Simulation summary

TmZnGa [P6_3/mmc] / r2SCAN / Ga 4p orbital occupancy per atom 3.0 / centroid of the occupied Ga 4p PDOS (EF = 0) -2.38 eV
Ba2Ag3AuSb4 [P-4m2] / r2SCAN+rVV10 / Ba 5p orbital occupancy per atom 6.0 / centroid of the occupied Ba 5p PDOS (EF = 0) -13.79 eV / Ag 4d orbital occupancy per atom 9.8 / centroid of the occupied Ag 4d PDOS (EF = 0) -5.08 eV / Au 5d orbital occupancy per atom 9.8 / centroid of the occupied Au 5d PDOS (EF = 0) -4.52 eV